First-principles data

tetragonal BaHfP2 (P4/nmm)
functional: PET-OMat-S (machine-learned potential)
second-order elastic constant C11: 52.73 GPa
second-order elastic constant C12: 103.1 GPa
second-order elastic constant C13: 26.53 GPa
second-order elastic constant C33: 80.67 GPa
second-order elastic constant C44: 14.29 GPa

trigonal Sr2NiPtO6 (P-3m1)
functional: CHGNet 0.3.0+D3(BJ) (machine-learned potential)
remark: doubtful: the cell is unstable against strain in DFT
second-order elastic constant C11: 124.2 GPa
second-order elastic constant C12: 57.12 GPa
second-order elastic constant C13: 24.42 GPa
second-order elastic constant C33: 176.1 GPa
second-order elastic constant C44: -14.04 GPa

tetragonal TaLi5Zn4 (P4/mmm)
functional: DFT (PBEsol)
second-order elastic constant C11: 104.7 GPa
second-order elastic constant C12: 32.33 GPa
second-order elastic constant C13: 38.66 GPa
second-order elastic constant C33: 46.82 GPa
second-order elastic constant C44: 36.77 GPa

cubic MgPt2Ga (Fm-3m)
functional: HSE06 hybrid DFT
remark: doubtful: the cell is unstable against strain in DFT
second-order elastic constant C11: 95.57 GPa
second-order elastic constant C12: 194.4 GPa
second-order elastic constant C44: 74.14 GPa